Computed values

Zn$_3$V gate on a-SiO$_2$ by r2SCAN with HSE06 band edges (remark: a learned potential made the glass; doubtful) -> E$_F$ − E$_v$ at the interface 5.21 eV
a-Al$_{0.5}$Ti$_{0.5}$O$_{1.27}$N$_{0.32}$ on top of GaN by r2SCAN with hybrid band edges (remark: a learned potential made the glass) -> valence-edge offset (barrier for holes) 0.341 eV
AuSi gate on a-HfO$_2$ by r2SCAN with HSE06 band edges (remark: a learned potential made the glass; doubtful) -> E$_F$ − E$_v$ at the interface 4.05 eV
Ag$_3$Pt gate on a-HfO$_2$ by r2SCAN with HSE06 band edges (remark: a learned potential made the glass; doubtful) -> E$_F$ − E$_v$ at the interface 3.54 eV
AuRe gate on a-ZrO$_2$ by r2SCAN with HSE06 band edges (remark: a learned potential made the glass; doubtful) -> E$_F$ − E$_v$ at the interface 3.42 eV
Ir$_3$Mg gate on a-ZrO$_2$ by r2SCAN with HSE06 band edges (remark: a learned potential made the glass; doubtful) -> E$_F$ − E$_v$ at the interface 3.78 eV
Zr3Hf on amorphous ZrO2 by r2SCAN with HSE06 band edges (remark: a learned potential made the glass; doubtful) -> E$_F$ − E$_v$ at the interface 4.20 eV
Cd$_3$W gate on a-Al$_2$O$_3$ by r2SCAN with HSE06 band edges (remark: a learned potential made the glass; doubtful) -> E$_F$ − E$_v$ at the interface 4.55 eV
a-Hf$_{0.8}$Al$_{0.2}$O$_{1.9}$ on top of GaN by r2SCAN with hybrid band edges (remark: a learned potential made the glass) -> valence-edge offset (barrier for holes) 1.02 eV
BeHf gate on a-ZrO$_2$ by r2SCAN with HSE06 band edges (remark: a learned potential made the glass; doubtful) -> E$_F$ − E$_v$ at the interface 4.17 eV
Ir gate on a-HfSiO$_4$ by r2SCAN with HSE06 band edges (remark: a learned potential made the glass; doubtful) -> E$_F$ − E$_v$ at the interface 3.61 eV
amorphous Sc0.8Mg0.2O1.4 on 4H-SiC by r2SCAN with hybrid band edges (remark: a learned potential made the glass) -> valence-edge offset (barrier for holes) 2.19 eV
Fm-3m Au(100) on C2/m BiS2(10-1) by r2SCAN+rVV10 with HSE06 band edges (remark: this method failed a lab check: a barrier's change between two metals on one substrate) -> E$_F$ − E$_v$ at the interface 0.725 eV
amorphous SiZrO4 on 4H-SiC by r2SCAN with hybrid band edges (remark: a learned potential made the glass) -> valence-edge offset (barrier for holes) 2.90 eV
AgMg on amorphous HfO2 by r2SCAN with HSE06 band edges (remark: a learned potential made the glass; doubtful) -> E$_F$ − E$_v$ at the interface 4.45 eV
HfPb gate on a-SiO$_2$ by r2SCAN with HSE06 band edges (remark: a learned potential made the glass; doubtful) -> E$_F$ − E$_v$ at the interface 5.05 eV